{"formula": "NaFeAs (sodium iron arsenide)", "sg": "P4/nmm", "case": "(100) surface plane, film 5.8 angstroms in thickness", "xc": "WC", "remark": "doubtful", "density of states N(E) averaged over approximately EF ± 0.2 eV [states/eV per atom]": 1.186}
{"formula": "ScBi3O4S2", "sg": "Amm2", "xc": "GGA-PBEsol", "remark": "doubtful: the cell and its end members may not have kept one structure", "E_mix (ref. Bi2O2S and Sc2O2S, both I4/mmm) [meV/atom]": 29.90}
{"formula": "ordered Zr0.5Hf0.5O2", "sg": "I-4m2", "xc": "DFT-LDA", "computed largest energy gap near the Fermi level [eV]": 3.913, "computed ε(lowest unoccupied) − ε(highest occupied) [eV]": 3.913}
{"formula": "Ti3Nb3Bi2 intermetallic", "sg": "R32", "xc": "SevenNet-0 (machine-learned potential)", "atomic volume [Å³/atom]": 19}
{"formula": "GeC", "case": "neutral Ge vacancy in a sheet, 32-atom cell, C-rich", "xc": "GGA-PBEsol", "E_f [eV]": 9.8}
{"formula": "KMnS2 (potassium manganese sulfide)", "sg": "C2/c", "case": "(001) surface plane, film 7.3 angstroms in thickness", "xc": "GGA-PBE", "computed electronic band gap [eV]": 0.0}
{"formula": "BaNiSe2", "sg": "R-3m", "case": "Sb substituting for Se, 1 in 16", "xc": "GGA-PBEsol", "substitutional energy [eV]": 1.0}
{"formula": "bcc Ta", "case": "(110) surface plane, film 18.6 angstroms in thickness", "xc": "GGA-PBE", "density of states N(E) averaged over approximately EF ± 0.2 eV [states/eV per atom]": 1.300}
{"formula": "Ta2ZrPtSe8 (tantalum zirconium platinum selenide)", "sg": "C2", "xc": "SevenNet-0 (machine-learned potential)", "remark": "doubtful: it includes the strain energy of another functional's geometry", "E_mix (ref. TaPtSe4 and TaZrSe4, both C2/c) [meV/atom]": 22.93}
{"formula": "Ag3Sb (silver antimonide)", "sg": "Pmm2", "case": "zinc atom occupying a silver lattice site (site 3 of 3), 1 in every 24 substituted", "xc": "DFT-LDA", "density of states N(E) averaged over approximately EF ± 0.4 eV [states/eV per atom]": 0.266}
{"formula": "Si", "case": "(110) surface plane, 17.4 Å slab, dangling bonds saturated with H", "xc": "DFT-LDA", "electron affinity [eV]": 4.0}
{"formula": "Y2Ga2AlN5 (yttrium gallium aluminum nitride)", "sg": "Cm", "xc": "LAK", "computed electronic band gap [eV]": 2.5}
{"formula": "InGa2AlO6 (indium gallium aluminum oxide)", "sg": "R3", "xc": "DFT-LDA", "lattice parameter along the a axis [Å]": 5.034, "lattice parameter c [Å]": 13.50}
{"formula": "Cr2MoWN4 (chromium molybdenum tungsten nitride)", "sg": "Fmm2", "xc": "PET-OMat-S (machine-learned potential)", "bulk modulus B [GPa]": 334}
{"formula": "MnP-type NiSi", "case": "gallium atom occupying a silicon lattice site, 1 in every 16 substituted", "xc": "r²SCAN", "density of states N(E) averaged over approximately EF ± 0.4 eV [states/eV per atom]": 0.264}
{"formula": "post-perovskite CaPtO3", "xc": "HSE06@PBE", "computed largest energy gap near the Fermi level [eV]": 2.919, "computed ε(lowest unoccupied) − ε(highest occupied) [eV]": 2.919}